Calculated properties

transition-state theory on HSE06-D3(BJ)//r2SCAN+rVV10 with a CCSD(T) cluster correction run on hydrogen-terminated germanium (111) with one Ge-H bond per top-layer atom, etch step (*Ge)GeH2F + H2O(g) → *GeH + GeH2F(OH)(g) (H2O breaking the last Ge-Ge back bond), supercell cross-section 1.25 nm² (remark: r2SCAN+rVV10 missed its lab check on barriers) finished: log10 of the reaction rate per free site in s⁻¹ from the gas phase at 1 Torr and 25 °C = -22.7, log10 of the reaction rate per free site in s⁻¹ from the gas phase at 1 Torr and 250 °C = -12.1, log10 of the reaction rate per free site in s⁻¹ from the gas phase at 1 Torr and 600 °C = -6.3, log₁₀ of the surface reaction rate constant k (s⁻¹) from the adsorbed state at 25 °C = -15.9, log₁₀ of the surface reaction rate constant k (s⁻¹) from the adsorbed state at 250 °C = -3.9
r2SCAN on r2SCAN+rVV10 geometries run on hydroxylated w-ZnO(0001) with a bridging OH coverage of 5.6 nm⁻², surface Zn atom (bonded to 3 O, and to Cl of the adsorbate; 1.3 Å below the adsorbate-free surface's top heavy atom) beside reacted SiHCl3 (split into Cl2HSi (on O) and Cl (on Zn)), adsorption density 0.92 nm⁻² (remark: the slab has an unscreened polarization field; other products may be lower) finished: Q_Bader of Zn (ground state) = 1.24 e, Bader charge of Zn with the core hole (hole charge included) = 1.82 e